Computed values

triclinic gold cobalt fluoride AuCoF6 (P-1, #2) by HSE → calculated band gap 3.11 eV
Ba2LaRuO6 (P-1), Rb substituting for Ba, 1 in 6 by r2SCAN+rVV10 (remark: not the ground state) → net spin moment of the cell 8 μB